Calculated properties

With r2SCAN+rVV10, we obtain for AgInSiSe4 [I-4] a pressure coefficient of the band gap dE_g/dP of 97.7 meV/GPa, a calculated bandgap volume deformation potential αV of -3.30 eV, a calculated rate of change of the minimum vertical gap with the natural logarithm of volume of -0.85 eV and a bulk modulus of 33.8 GPa. Calculations on TiP2Se6 [R3] with r2SCAN+rVV10 yield a pressure coefficient of the band gap dE_g/dP of -102 meV/GPa, a calculated bandgap volume deformation potential αV of 1.77 eV, a calculated rate of change of the minimum vertical gap with the natural logarithm of volume of 1.58 eV and a bulk modulus of 17.4 GPa. With r2SCAN+U, we obtain for Ba2SrCo2O6 [R-3m] a pressure coefficient of the band gap dE_g/dP of -18.2 meV/GPa, a calculated bandgap volume deformation potential αV of 1.06 eV, a calculated rate of change of the minimum vertical gap with the natural logarithm of volume of 1.08 eV, a logarithmic derivative of the magnetic moment with respect to volume of 0.02 and a bulk modulus of 58.5 GPa. Calculations on BaSrMnWO6 [F-43m] with r2SCAN+U yield a pressure coefficient of the band gap dE_g/dP of -53.0 meV/GPa, a calculated bandgap volume deformation potential αV of 7.35 eV, a calculated rate of change of the minimum vertical gap with the natural logarithm of volume of 7.35 eV, a logarithmic derivative of the magnetic moment with respect to volume of 0.11 and a bulk modulus of 139 GPa. Calculations on Au2Se [Pn-3m] with r2SCAN+rVV10 yield a pressure coefficient of the band gap dE_g/dP of 81.5 meV/GPa, a calculated bandgap volume deformation potential αV of -5.60 eV, a calculated rate of change of the minimum vertical gap with the natural logarithm of volume of -5.60 eV and a bulk modulus of 68.7 GPa. Experiment gives LiTaO3 (R3c) a bulk modulus of 124.6 GPa (single crystal, 298 K, constant E, Reuss value from measured single-crystal elastic constants). With DFT-r2SCAN, we obtain for LiTaO3 [Cmcm] a pressure coefficient of the band gap dE_g/dP of 15.6 meV/GPa, a calculated bandgap volume deformation potential αV of -2.29 eV, a calculated rate of change of the minimum vertical gap with the natural logarithm of volume of -2.37 eV and a bulk modulus of 147 GPa. With DFT-r2SCAN, we obtain for Al2VS4 [C2/m] a pressure coefficient of the band gap dE_g/dP of -24.9 meV/GPa, a calculated bandgap volume deformation potential αV of 2.04 eV, a calculated rate of change of the minimum vertical gap with the natural logarithm of volume of 0.13 eV, a logarithmic derivative of the magnetic moment with respect to volume of 0.31 and a bulk modulus of 81.8 GPa. Calculations on NiIn2SnO6 [R3] with r2SCAN+U yield a pressure coefficient of the band gap dE_g/dP of 16.4 meV/GPa, a calculated bandgap volume deformation potential αV of -2.84 eV, a calculated rate of change of the minimum vertical gap with the natural logarithm of volume of -2.79 eV, a logarithmic derivative of the magnetic moment with respect to volume of 0.00 and a bulk modulus of 173 GPa. Calculations on ZnMnSnO4 [P4_122] with r2SCAN+U yield a pressure coefficient of the band gap dE_g/dP of 11.3 meV/GPa, a calculated bandgap volume deformation potential αV of -1.75 eV, a calculated rate of change of the minimum vertical gap with the natural logarithm of volume of -1.60 eV, a logarithmic derivative of the magnetic moment with respect to volume of 0.10 and a bulk modulus of 154 GPa. Calculations on SmCuTeS [Pbca] with DFT-r2SCAN (remark: 4f levels left out) yield a pressure coefficient of the band gap dE_g/dP of -23.7 meV/GPa, a calculated bandgap volume deformation potential αV of 1.67 eV, a calculated rate of change of the minimum vertical gap with the natural logarithm of volume of 1.67 eV and a bulk modulus of 70.4 GPa. With r2SCAN+rVV10, we obtain for BiSbTe3 [P2/m] a pressure coefficient of the band gap dE_g/dP of -132 meV/GPa, a calculated bandgap volume deformation potential αV of 3.72 eV, a calculated rate of change of the minimum vertical gap with the natural logarithm of volume of 3.72 eV and a bulk modulus of 28.2 GPa. Calculations on Cs2NaTbCl6 [Fm-3m] with r2SCAN+rVV10 (remark: 4f levels left out) yield a pressure coefficient of the band gap dE_g/dP of -15.0 meV/GPa, a calculated bandgap volume deformation potential αV of 0.37 eV, a calculated rate of change of the minimum vertical gap with the natural logarithm of volume of 0.37 eV and a bulk modulus of 24.6 GPa. Calculations on NbV3O8 [Cm] with r2SCAN+U yield a pressure coefficient of the band gap dE_g/dP of -13.5 meV/GPa, a calculated bandgap volume deformation potential αV of 2.25 eV, a calculated rate of change of the minimum vertical gap with the natural logarithm of volume of 1.87 eV, a logarithmic derivative of the magnetic moment with respect to volume of 0.31 and a bulk modulus of 166 GPa. With r2SCAN+rVV10, we obtain for C8H11ClCoN3O5P [C2/m] a pressure coefficient of the band gap dE_g/dP of -30.4 meV/GPa, a calculated bandgap volume deformation potential αV of 0.64 eV, a calculated rate of change of the minimum vertical gap with the natural logarithm of volume of 0.62 eV, a logarithmic derivative of the magnetic moment with respect to volume of -0.01 and a bulk modulus of 21.0 GPa. With r2SCAN+rVV10, we obtain for C12H24Cl2CuN4O18Sr2 [P-1] a pressure coefficient of the band gap dE_g/dP of 65.8 meV/GPa, a calculated bandgap volume deformation potential αV of -1.37 eV, a calculated rate of change of the minimum vertical gap with the natural logarithm of volume of -1.32 eV and a bulk modulus of 20.9 GPa. With r2SCAN+U+rVV10, we obtain for Ni(NH3)2Cl2 [C2/m] a pressure coefficient of the band gap dE_g/dP of -31.0 meV/GPa, a calculated bandgap volume deformation potential αV of 0.82 eV, a calculated rate of change of the minimum vertical gap with the natural logarithm of volume of 0.79 eV, a logarithmic derivative of the magnetic moment with respect to volume of 0.02 and a bulk modulus of 26.3 GPa.